Calculated properties

We ran DFT-r2SCAN on LiDySe2 [R-3m] and found that its volume is 23.1 Å³ per atom.

We ran DFT-r2SCAN on Ga2Au2ScSr [#164] and found that its wavelength (dip in reflectance) is 450 nm and its reflectance (dip in reflectance) is 44 %.